First-principles data

NdMn2Si2 [No. 139], +2.25% uniaxial strain along [110]; MACE-MPA-0 (machine-learned potential); strain energy per atom 4.177 meV per atom; σ$_{uniaxial}$ (tensile > 0) 3.501 GPa
hexagonal Al$_3$Cu$_3$Ir$_2$ [P$\bar{6}$m2, hexagonal]; DFT (PBEsol); DOS near E$_F$ (about ±0.2 eV) 0.404 states/eV per atom
MgCo6Ge3Si3 [P-6m2], at 3 GPa; DFT (PBE); volume strain ε$_V$ -1.655 %
orthorhombic MnMoWB$_2$ [Cmmm, orthorhombic]; PET-OMat-S (machine-learned potential); atomic volume 11 Å^3/atom
rhombohedral Fe$_3$TeO$_6$ [R3, rhombohedral]; PET-OMat-S (machine-learned potential); bulk modulus B$_0$ 119 GPa
Hf3GeO8 [P-43m]; PBE0; calculated band-gap energy 6.8 eV
orthorhombic SnZnMgO$_4$ [Imma, orthorhombic]; DFT (PBEsol) (remark: doubtful); direction-averaged optical dielectric constant 4.689
cubic InTe [Fm$\bar{3}$m, cubic], (001)-plane biaxial strain: +1%; DFT-LDA; DOS near E$_F$ (about ±0.2 eV) 0.436 states/eV per atom; strain energy per atom 1.505 meV per atom; average in-plane stress (tensile positive) 1.009 GPa
cubic perovskite TiPbO$_3$, under 5 GPa; DFT (PBE); a-axis lattice constant 3.933 Å; density 8.274 g/cc; nearest-neighbor distance averaged over all atoms 2.129 Å; min. Pb–1NN distance 2.781 Å; longest Pb bond length in the first coordination shell 2.781 Å; volume strain ε$_V$ -2.693 % [experiment: TiPbO3 (P4mm) at ambient pressure: density = 7.9 g/cm³ (single crystal); TiPbO3 (cubic, Pm-3m) at ambient pressure: a = 3.97 Å]
trigonal Al$_2$ScLaO$_6$ [P$\bar{3}$m1, trigonal]; SCAN (remark: doubtful: it includes the strain energy of another functional's geometry); ΔH$_f$ -3.5 eV atom⁻¹
cubic GaAg [Pm$\bar{3}$m, cubic]; WC; calculated band-gap energy 0.0 eV
Ag4I3Cl [Pm-3m]; HSE06 hybrid DFT; calculated direct band gap 3.182 eV